When C14 TaCr₂ (r2SCAN-relaxed structure) is calculated with r2SCAN + Boltzmann transport with a constant relaxation time (remark: this method missed its lab check on Hall coefficients for a constant mean free path; the mean Hall coefficient's sign depends on the scattering that is assumed), the ordinary Hall coefficient R_0 at 295 K in a weak field parallel to a (negative for electron-like carriers) is 0.214 ×10⁻¹⁰ m³/C, the ordinary part of the weak-field Hall coefficient at 295 K for H//c (R_H < 0 if electron-like) is 4.94 ×10⁻¹⁰ m³/C and the ordinary Hall effect (OHE) coefficient averaged over orientations at 295 K (weak field, negative for electrons) is 1.79 ×10⁻¹⁰ m³/C.

We ran r2SCAN with spin–orbit coupling + Boltzmann transport with a constant relaxation time on damiaoite (PtIn₂) (r2SCAN-relaxed structure) (remark: the same calculation in r2SCAN missed its lab check on Hall coefficients for a constant mean free path) and found that its ordinary low-field Hall coefficient R_H at 295 K (negative for electrons) is 1.19 ×10⁻¹⁰ m³/C.

When L10 PtZn (r2SCAN-relaxed structure) is calculated with PBEsol + Boltzmann transport with a constant relaxation time (remark: the same calculation in r2SCAN missed its lab check on Hall coefficients for a constant mean free path), the ordinary Hall coefficient R_0 at 295 K in a weak field parallel to a (negative for electron-like carriers) is -0.158 ×10⁻¹⁰ m³/C, the ordinary part of the weak-field Hall coefficient at 295 K for H//c (R_H < 0 if electron-like) is 1.66 ×10⁻¹⁰ m³/C and the ordinary Hall effect (OHE) coefficient averaged over orientations at 295 K (weak field, negative for electrons) is 0.448 ×10⁻¹⁰ m³/C.

When hexagonal B1 Pt2 Y1 (P6₂22, no. 180) (r2SCAN-relaxed structure) is calculated with LAK + Boltzmann transport with a constant relaxation time (remark: the same calculation in r2SCAN missed its lab check on Hall coefficients for a constant mean free path; the mean Hall coefficient's sign depends on the scattering that is assumed), the ordinary Hall coefficient R_0 at 295 K in a weak field parallel to a (negative for electron-like carriers) is -33.9 ×10⁻¹⁰ m³/C, the ordinary part of the weak-field Hall coefficient at 295 K for H//c (R_H < 0 if electron-like) is -49.1 ×10⁻¹⁰ m³/C and the ordinary Hall effect (OHE) coefficient averaged over orientations at 295 K (weak field, negative for electrons) is -39.0 ×10⁻¹⁰ m³/C.

When parkerite (Ni₃Bi₂S₂) (r²SCAN geometry, cell setting with c < b < a) is calculated with HSE06 + Boltzmann transport with a constant mean free path (remark: the same calculation in r2SCAN missed its lab check), the ordinary Hall effect (OHE) coefficient averaged over orientations at 295 K (weak field, negative for electrons) is 1.53 ×10⁻¹⁰ m³/C.

When orthorhombic Ge4 Y3 (Cmcm, no. 63) (crystal structure from r²SCAN, cell edges a, b, c in order of increasing length) is calculated with LAK + Boltzmann transport with a constant relaxation time (remark: the same calculation in r2SCAN missed its lab check on Hall coefficients for a constant mean free path), the ordinary Hall coefficient R_0 at 295 K in a weak field parallel to a (negative for electron-like carriers) is 6.70 ×10⁻¹⁰ m³/C, the ordinary Hall effect (OHE) coefficient in a weak b-axis magnetic field at 295 K (negative for electrons) is 11.7 ×10⁻¹⁰ m³/C, the ordinary part of the weak-field Hall coefficient at 295 K for H//c (R_H < 0 if electron-like) is 10.4 ×10⁻¹⁰ m³/C and the ordinary Hall effect (OHE) coefficient averaged over orientations at 295 K (weak field, negative for electrons) is 9.57 ×10⁻¹⁰ m³/C.

When orthorhombic B3 C2 Y2 (Cmmm, no. 65) (r2SCAN-relaxed structure, a < c < b) is calculated with r2SCAN with spin–orbit coupling + Boltzmann transport with a constant mean free path (remark: the same calculation in r2SCAN missed its lab check; a component's sign depends on the scattering that is assumed), the ordinary Hall coefficient R_0 at 295 K in a weak field parallel to a (negative for electron-like carriers) is -0.467 ×10⁻¹⁰ m³/C, the ordinary Hall effect (OHE) coefficient in a weak b-axis magnetic field at 295 K (negative for electrons) is -1.49 ×10⁻¹⁰ m³/C, the ordinary part of the weak-field Hall coefficient at 295 K for H//c (R_H < 0 if electron-like) is 2.52 ×10⁻¹⁰ m³/C and the ordinary Hall effect (OHE) coefficient averaged over orientations at 295 K (weak field, negative for electrons) is 0.188 ×10⁻¹⁰ m³/C.

When rhodium (Rh) (r2SCAN-relaxed structure) is calculated with PBEsol + Boltzmann transport with a constant mean free path (remark: the same calculation in r2SCAN missed its lab check), the ordinary low-field Hall coefficient R_H at 295 K (negative for electrons) is -0.004 ×10⁻¹⁰ m³/C.

When tetragonal B2 La3 N3 Ni2 (I4/mmm, no. 139) (r2SCAN-relaxed structure) is calculated with HSE06 + Boltzmann transport with a constant relaxation time (remark: the same calculation in r2SCAN missed its lab check on Hall coefficients for a constant mean free path; so anisotropic that a polycrystal's value can lie far from the mean), the ordinary Hall coefficient R_0 at 295 K in a weak field parallel to a (negative for electron-like carriers) is -4.26 ×10⁻¹⁰ m³/C, the ordinary part of the weak-field Hall coefficient at 295 K for H//c (R_H < 0 if electron-like) is -1.40 ×10⁻¹⁰ m³/C and the ordinary Hall effect (OHE) coefficient averaged over orientations at 295 K (weak field, negative for electrons) is -3.31 ×10⁻¹⁰ m³/C.

When WC-type niobium nitride (r2SCAN-relaxed structure) is calculated with LAK + Boltzmann transport with a constant relaxation time (remark: the same calculation in r2SCAN missed its lab check on Hall coefficients for a constant mean free path), the ordinary Hall coefficient R_0 at 295 K in a weak field parallel to a (negative for electron-like carriers) is 228 ×10⁻¹⁰ m³/C, the ordinary part of the weak-field Hall coefficient at 295 K for H//c (R_H < 0 if electron-like) is 171 ×10⁻¹⁰ m³/C and the ordinary Hall effect (OHE) coefficient averaged over orientations at 295 K (weak field, negative for electrons) is 209 ×10⁻¹⁰ m³/C.

We ran LAK + Boltzmann transport with a constant relaxation time on IrIn3 (Pnma) (r2SCAN structure, axes c < a < b) (remark: the same calculation in r2SCAN missed its lab check on Hall coefficients for a constant mean free path) and found that its ordinary Hall coefficient R_0 at 295 K in a weak field parallel to a (negative for electron-like carriers) is 2.10 ×10⁻¹⁰ m³/C, its ordinary Hall effect (OHE) coefficient in a weak b-axis magnetic field at 295 K (negative for electrons) is 3.12 ×10⁻¹⁰ m³/C, its ordinary part of the weak-field Hall coefficient at 295 K for H//c (R_H < 0 if electron-like) is 5.66 ×10⁻¹⁰ m³/C and its ordinary Hall effect (OHE) coefficient averaged over orientations at 295 K (weak field, negative for electrons) is 3.63 ×10⁻¹⁰ m³/C.

We ran r2SCAN + Boltzmann transport with a constant relaxation time on hexagonal Cd2 Lu1 (P6/mmm, no. 191) (r2SCAN-relaxed structure) (remark: this method missed its lab check on Hall coefficients for a constant mean free path; the lattice has imaginary phonons at 295 K in one or more functionals; the mean Hall coefficient's sign depends on the scattering that is assumed) and found that its ordinary Hall coefficient R_0 at 295 K in a weak field parallel to a (negative for electron-like carriers) is -0.967 ×10⁻¹⁰ m³/C, its ordinary part of the weak-field Hall coefficient at 295 K for H//c (R_H < 0 if electron-like) is 2.70 ×10⁻¹⁰ m³/C and its ordinary Hall effect (OHE) coefficient averaged over orientations at 295 K (weak field, negative for electrons) is 0.256 ×10⁻¹⁰ m³/C.

When orthorhombic La3 Pd4 Zn4 (Immm, no. 71) (crystal structure from r²SCAN, cell edges a, b, c in order of increasing length) is calculated with r2SCAN with spin–orbit coupling + Boltzmann transport with a constant mean free path (remark: the same calculation in r2SCAN missed its lab check), the ordinary Hall coefficient R_0 at 295 K in a weak field parallel to a (negative for electron-like carriers) is -3.42 ×10⁻¹⁰ m³/C, the ordinary Hall effect (OHE) coefficient in a weak b-axis magnetic field at 295 K (negative for electrons) is 0.218 ×10⁻¹⁰ m³/C, the ordinary part of the weak-field Hall coefficient at 295 K for H//c (R_H < 0 if electron-like) is -1.71 ×10⁻¹⁰ m³/C and the ordinary Hall effect (OHE) coefficient averaged over orientations at 295 K (weak field, negative for electrons) is -1.64 ×10⁻¹⁰ m³/C.

We ran r2SCAN with spin–orbit coupling + Boltzmann transport with a constant mean free path on orthorhombic Al1 Au1 La1 (Pnma, no. 62) (relaxed using the r2SCAN functional, b the shortest axis and a the longest) (remark: the same calculation in r2SCAN missed its lab check) and found that its ordinary Hall coefficient R_0 at 295 K in a weak field parallel to a (negative for electron-like carriers) is 2.04 ×10⁻¹⁰ m³/C, its ordinary Hall effect (OHE) coefficient in a weak b-axis magnetic field at 295 K (negative for electrons) is -0.457 ×10⁻¹⁰ m³/C, its ordinary part of the weak-field Hall coefficient at 295 K for H//c (R_H < 0 if electron-like) is 3.75 ×10⁻¹⁰ m³/C and its ordinary Hall effect (OHE) coefficient averaged over orientations at 295 K (weak field, negative for electrons) is 1.78 ×10⁻¹⁰ m³/C.

When orthorhombic C1 Ge1 V3 (Cmcm, no. 63) (r2SCAN-relaxed structure, a < c < b) is calculated with HSE06 + Boltzmann transport with a constant mean free path (remark: the same calculation in r2SCAN missed its lab check; so anisotropic that a polycrystal's value can lie far from the mean), the ordinary Hall coefficient R_0 at 295 K in a weak field parallel to a (negative for electron-like carriers) is -0.746 ×10⁻¹⁰ m³/C, the ordinary Hall effect (OHE) coefficient in a weak b-axis magnetic field at 295 K (negative for electrons) is -0.012 ×10⁻¹⁰ m³/C, the ordinary part of the weak-field Hall coefficient at 295 K for H//c (R_H < 0 if electron-like) is -9.03 ×10⁻¹⁰ m³/C and the ordinary Hall effect (OHE) coefficient averaged over orientations at 295 K (weak field, negative for electrons) is -3.26 ×10⁻¹⁰ m³/C.

When orthorhombic Ge3 Ir2 Lu3 (Cmcm, no. 63) (crystal structure from r²SCAN, cell edges a, b, c in order of increasing length) is calculated with PBEsol + Boltzmann transport with a constant relaxation time (remark: the same calculation in r2SCAN missed its lab check on Hall coefficients for a constant mean free path; the mean Hall coefficient's sign depends on the scattering that is assumed; so anisotropic that a polycrystal's value can lie far from the mean), the ordinary Hall coefficient R_0 at 295 K in a weak field parallel to a (negative for electron-like carriers) is -5.59 ×10⁻¹⁰ m³/C, the ordinary Hall effect (OHE) coefficient in a weak b-axis magnetic field at 295 K (negative for electrons) is 2.28 ×10⁻¹⁰ m³/C, the ordinary part of the weak-field Hall coefficient at 295 K for H//c (R_H < 0 if electron-like) is 6.20 ×10⁻¹⁰ m³/C and the ordinary Hall effect (OHE) coefficient averaged over orientations at 295 K (weak field, negative for electrons) is 0.965 ×10⁻¹⁰ m³/C.

When orthorhombic Al1 Pd1 Y1 (Pnma, no. 62) (geometry optimized at the r²SCAN level, axis convention b < a < c) is calculated with r2SCAN + Boltzmann transport with a constant relaxation time (remark: this method missed its lab check on Hall coefficients for a constant mean free path; a component's sign depends on the scattering that is assumed), the ordinary Hall coefficient R_0 at 295 K in a weak field parallel to a (negative for electron-like carriers) is 1.30 ×10⁻¹⁰ m³/C, the ordinary Hall effect (OHE) coefficient in a weak b-axis magnetic field at 295 K (negative for electrons) is -8.43 ×10⁻¹⁰ m³/C, the ordinary part of the weak-field Hall coefficient at 295 K for H//c (R_H < 0 if electron-like) is 4.50 ×10⁻¹⁰ m³/C and the ordinary Hall effect (OHE) coefficient averaged over orientations at 295 K (weak field, negative for electrons) is -0.875 ×10⁻¹⁰ m³/C.

We ran r2SCAN + Boltzmann transport with electron-phonon scattering on δ-yttrium dihydride (Fm-3m, no. 225) (remark: this method missed its lab check on Hall coefficients for a constant mean free path) and found that its ordinary low-field Hall coefficient R_H at 295 K (negative for electrons) is 0.132 ×10⁻¹⁰ m³/C and its phonon-limited Hall mobility μ_H at 295 K is 0.83 cm2/V·s.

We ran PBEsol + Boltzmann transport with a constant mean free path on gamma-TiH (P42/mmc) (r2SCAN structure) (remark: the same calculation in r2SCAN missed its lab check; the lattice has imaginary phonons at 295 K in one or more functionals; a component's sign depends on the scattering that is assumed; so anisotropic that a polycrystal's value can lie far from the mean) and found that its ordinary Hall coefficient R_0 at 295 K in a weak field parallel to a (negative for electron-like carriers) is -0.484 ×10⁻¹⁰ m³/C, its ordinary part of the weak-field Hall coefficient at 295 K for H//c (R_H < 0 if electron-like) is -2.08 ×10⁻¹⁰ m³/C and its ordinary Hall effect (OHE) coefficient averaged over orientations at 295 K (weak field, negative for electrons) is -1.02 ×10⁻¹⁰ m³/C.

We ran r2SCAN + Boltzmann transport with a constant relaxation time on Nb2SnC MAX phase (P63/mmc) (r2SCAN structure) (remark: this method missed its lab check on Hall coefficients for a constant mean free path; a component's sign depends on the scattering that is assumed) and found that its ordinary Hall coefficient R_0 at 295 K in a weak field parallel to a (negative for electron-like carriers) is -3.38 ×10⁻¹⁰ m³/C, its ordinary part of the weak-field Hall coefficient at 295 K for H//c (R_H < 0 if electron-like) is -0.254 ×10⁻¹⁰ m³/C and its ordinary Hall effect (OHE) coefficient averaged over orientations at 295 K (weak field, negative for electrons) is -2.34 ×10⁻¹⁰ m³/C.

We ran PBEsol + Boltzmann transport with a constant mean free path on Zintl phase sodium thallide (r2SCAN-relaxed structure) (remark: the same calculation in r2SCAN missed its lab check; the lattice has imaginary phonons at 295 K in one or more functionals) and found that its ordinary low-field Hall coefficient R_H at 295 K (negative for electrons) is -6.74 ×10⁻¹⁰ m³/C.

When rock-salt scandium phosphide (Fm-3m, no. 225) is calculated with RPBE + Boltzmann transport with electron-phonon scattering (remark: the same calculation in r2SCAN missed its lab check on Hall coefficients for a constant mean free path; may not be converged; the functionals disagree on the Hall coefficient's sign), the ordinary low-field Hall coefficient R_H at 295 K (negative for electrons) is -0.391 ×10⁻¹⁰ m³/C and the phonon-limited Hall mobility μ_H at 295 K is 2.4 cm2/V·s.

When L12 TiRh₃ (r2SCAN-relaxed structure) is calculated with r2SCAN + Boltzmann transport with a constant relaxation time (remark: this method missed its lab check on Hall coefficients for a constant mean free path), the ordinary low-field Hall coefficient R_H at 295 K (negative for electrons) is 2.04 ×10⁻¹⁰ m³/C.

When orthorhombic Br5 C2 La4 (Immm, no. 71) (crystal structure from r²SCAN, cell edges a, b, c in order of increasing length) is calculated with r2SCAN with spin–orbit coupling + Boltzmann transport with a constant relaxation time (remark: the same calculation in r2SCAN missed its lab check on Hall coefficients for a constant mean free path; without dispersion, so weakly bound layers or chains may lie too far apart; a component's sign depends on the scattering that is assumed; may not be converged; so anisotropic that a polycrystal's value can lie far from the mean; numerically unsure, as it hardly conducts in one direction), the ordinary Hall coefficient R_0 at 295 K in a weak field parallel to a (negative for electron-like carriers) is -78.3 ×10⁻¹⁰ m³/C, the ordinary Hall effect (OHE) coefficient in a weak b-axis magnetic field at 295 K (negative for electrons) is -18.4 ×10⁻¹⁰ m³/C, the ordinary part of the weak-field Hall coefficient at 295 K for H//c (R_H < 0 if electron-like) is -23.6 ×10⁻¹⁰ m³/C and the ordinary Hall effect (OHE) coefficient averaged over orientations at 295 K (weak field, negative for electrons) is -40.1 ×10⁻¹⁰ m³/C.